Simulation summary

## CrH2 (space group I4/mmm)
PBE results
mean density of states in a window of roughly ±0.4 eV centred on EF: 0.457 states/eV per atom
maximum atom-resolved spin moment: 1.551 Bohr magnetons